Calculated properties

r²SCAN gives Ba2AlTaO6 [Fm-3m] (at 15 GPa) a unit cell dimension a of 7.788 Å, a ρ of 8.137 g/cm3, an avg. NN distance r_NN of 2.088 Å, a shortest Al–neighbor distance in the first coordination shell of 1.913 Å, a maximum first-shell bond length around aluminum of 1.913 Å and a volumetric strain of -6.885 %.